DFT results

According to AM05, ScTe (P63/mmc) (+2% [0001] uniaxial strain) has an elastic strain energy of 1.521 meV atom⁻¹ and a uniaxial stress (+ tensile, − compressive) of 1.035 GPa. According to PBEsol, MgV2O6 (C2/m) (4 GPa) has a harmonic average of the effective mass of holes over crystal directions of 1.837 m_e. According to PET-OMat-S (machine-learned potential), LiAgIn2Te4 (I-4) has a G_VRH of 10.25 GPa, a Hill Young's modulus EH of 27.30 GPa, a c11 of 34.28 GPa, a c12 of 22.46 GPa, a c13 of 23.31 GPa and a c33 of 37.11 GPa. According to LDA, Sn6N (P-31c) (remark: doubtful) has a mean density of states in a window of roughly ±0.4 eV centred on EF of 0.553 states/eV per atom.